Relaxed structures from a DFT study of the recoil ejection of O from the surface of initially bare W(110), then modified (added O: 14.2 per nm²)

They can include metastable forms, forms that only their symmetry keeps from distorting, and reference structures, such as a clean host or a free molecule. Many lattices were held, and may come from another functional. Learned potentials proposed many of the starting structures, and made any amorphous part.

A slab (12 O and 60 W atoms), relaxed in r2SCAN with the first 24 atoms held:
72
Lattice="10.4849 0 0 -3.8127 8.0879 0 0 0 24.1" pbc="T T F"
W 1.43 0.674 2
W 6.672 0.674 2
W -0.953 2.022 2
W 4.289 2.022 2
W 1.906 3.37 2
W 7.149 3.37 2
W -0.477 4.718 2
W 4.766 4.718 2
W -2.86 6.066 2
W 2.383 6.066 2
W 0 7.414 2
W 5.242 7.414 2
W 0 0 4.235
W 5.242 0 4.235
W 2.86 1.348 4.235
W 8.102 1.348 4.235
W 0.477 2.696 4.235
W 5.719 2.696 4.235
W -1.906 4.044 4.235
W 3.336 4.044 4.235
W 0.953 5.392 4.235
W 6.196 5.392 4.235
W -1.43 6.74 4.235
W 3.813 6.74 4.235
W 1.432 0.669 6.47
W 6.675 0.669 6.47
W -0.951 2.017 6.47
W 4.292 2.017 6.47
W 1.909 3.365 6.47
W 7.151 3.365 6.47
W -0.474 4.713 6.47
W 4.768 4.713 6.47
W -2.857 6.061 6.47
W 2.385 6.061 6.47
W 0.002 7.409 6.47
W 5.245 7.409 6.47
W 2.873 1.317 8.718
W 8.116 1.317 8.718
W 0.491 2.665 8.718
W 5.733 2.665 8.718
W -1.892 4.013 8.718
W 3.35 4.013 8.718
W 0.967 5.361 8.718
W 6.21 5.361 8.718
W -1.416 6.709 8.718
W 3.827 6.709 8.718
W -3.799 8.057 8.718
W 1.444 8.057 8.718
W 1.479 0.571 10.952
W 6.721 0.571 10.952
W -0.904 1.919 10.952
W 4.338 1.919 10.952
W 1.955 3.267 10.952
W 7.198 3.267 10.952
W -0.428 4.615 10.952
W 4.815 4.615 10.952
W -2.811 5.963 10.952
W 2.432 5.963 10.952
W 0.049 7.311 10.952
W 5.291 7.311 10.952
O -0.219 0.464 12.149
O 5.023 0.464 12.149
O 2.64 1.812 12.149
O 7.883 1.812 12.149
O 0.257 3.16 12.149
O 5.5 3.16 12.149
O -2.126 4.508 12.149
O 3.117 4.508 12.149
O 0.734 5.856 12.149
O 5.976 5.856 12.149
O -1.649 7.204 12.149
O 3.593 7.204 12.149
